PBE gives Mn3RuTe8 [R-3, rhombohedral] a density of states within about 0.4 eV of the Fermi level of 0.611 states/eV per atom, a spin polarisation near the Fermi level of -68.50 % and a largest spin moment on one atom of 1.300 μB.
vdW-DF-cx gives CoIr2RuSi8 [P2/m, monoclinic] (uniaxial strain ∥ [010]: +3%, transverse dimensions constant) a density of states within about 0.4 eV of the Fermi level of 0.462 states/eV per atom.